Simulation summary

Formula  Space group  Method  Aggregate compressional wave velocity VP [km s⁻¹]  Polycrystalline transverse sound velocity [km s⁻¹]  Debye characteristic temperature from elastic data [K]
Zr₁₂In₂SnBi  Fm3̄, no. 202  PET-MAD-S 1.6 (machine-learned potential)  4.552  2.499  292.8